First-principles data

H interstitial in amorphous Sn-Zn-O (Sn:Zn = 1:1), EF at the CBM, referenced to ½H2; HSE06 (relaxed in HSE06) (remark: a learned potential made the glass; not checked against measurements); standard deviation of the formation energy over sites, charge state +1: 0.17 eV; std. dev. of ΔEf among defect sites (charge state -1, only hydride sites kept at -1): 0.28 eV
interstitial H in amorphous In-Hf-Zn oxide (In:Hf:Zn = 3:1:2), Fermi level at the conduction band minimum, against ½H2; HSE06 (remark: a learned potential made the glass; not checked against measurements); standard deviation of the formation energy over sites, charge state +1: 0.27 eV; std. dev. of ΔEf among defect sites (charge state -1, only hydride sites kept at -1): 0.34 eV
O interstitial in amorphous In-Ga-O (In:Ga = 1:1), EF at the CBM, referenced to ½O2; HISS (remark: a learned potential made the glass; not checked against measurements, and a related check on crystals missed); standard deviation of the formation energy over sites, charge state -2: 0.38 eV
an O vacancy holding one H in amorphous In-W-Zn oxide (In:W:Zn = 3:1:2), Fermi level at the conduction band minimum, against ½O2 and ½H2; DD-PBE0 (remark: a learned potential made the glass; not checked against measurements; single trapped electrons weren't searched, and may be lower in hybrids); standard deviation of the formation energy over sites, charge state +1: 0.27 eV
H_O in a-SnZnO (Sn:Zn = 1:2), EF − E_CBM = 0, vs. ½O2 and ½H2; HISS (remark: a learned potential made the glass; not checked against measurements); standard deviation of the formation energy over sites, charge state +1: 0.28 eV
H_O in a-InSnO (In:Sn = 1:1), EF − E_CBM = 0, vs. ½O2 and ½H2; HSE06 (relaxed in HSE06) (remark: a learned potential made the glass; not checked against measurements); standard deviation of the formation energy over sites, charge state +1: 0.43 eV
an O vacancy holding one H in amorphous SnO2, Fermi level at the conduction band minimum, against ½O2 and ½H2; DD-PBE0 (remark: a learned potential made the glass; not checked against measurements); standard deviation of the formation energy over sites, charge state +1: 0.45 eV
one H atom captured in an O vacancy in a-InGaSnO_x (In:Ga:Sn = 1:1:1), EF − E_CBM = 0, vs. ½O2 and ½H2; r2SCAN (remark: a learned potential made the glass; not checked against measurements); standard deviation of the formation energy over sites, charge state +1: 0.21 eV
hydrogen interstitial defect in amorphous Al-Sn-Zn oxide of metal composition Al:Sn:Zn = 1:2:4, EF at the CBM, referenced to ½H2; HSE06 (remark: a learned potential made the glass; not checked against measurements; some of its traps are shallow in r2SCAN, and may ionise in a larger cell); standard deviation of the formation energy over sites, charge state -1: 0.39 eV
V_O in amorphous In-W-O (In:W = 14:1 at. ratio), EF at the CBM, referenced to ½O2; HISS (remark: a learned potential made the glass; not checked against measurements; single trapped electrons weren't searched, and may be lower in hybrids); standard deviation of the formation energy over sites, charge state +2: 0.52 eV
Cl-for-O substitution in amorphous In-Ga oxide with 1 In to every 2 Ga, EF − E_CBM = 0, vs. ½Cl2 and ½O2; HSE06 (remark: a learned potential made the glass; not checked against measurements); standard deviation of the formation energy over sites, charge state +1: 0.64 eV
V_O in amorphous In-La-O (In:La = 5:1 at. ratio), EF at the CBM, referenced to ½O2; DD-PBE0 (remark: a learned potential made the glass; not checked against measurements; some of its traps are shallow in r2SCAN, and may ionise in a larger cell; at some sites another trap is over 1 eV lower); standard deviation of the formation energy over sites, charge state 0: 0.81 eV